Ge<sub>3</sub>Si (P-4m2), +1.5% uniaxial strain along [001]; PBEsol on HSE06 bands + SOC (remark: doubtful); isotropic average of the electron mobility at T = 300 K: 18780 cm²/Vs; electron mobility along the stress direction at 300 K: 21670 cm²/Vs; electron mobility μ<sub>e</sub> at 300 K averaged over directions normal to the stress axis: 17340 cm²/Vs; vs measured: Si0.25Ge0.75 (alloy, Fd-3m): electron mobility = 370 cm²/(V s) (2.9e+16 carriers per cm³)
TiSi<sub>2</sub>C<sub>3</sub> (P3m1), at 5 GPa; GW (G0W0 from PBE); calculated energy gap: 1.73 eV
GaAlSe3 (R32); GGA-PBEsol; V/N: 20.8 Å^3/atom
BaAgI<sub>2</sub>Br (C2); HSE; calculated energy gap: 3.91 eV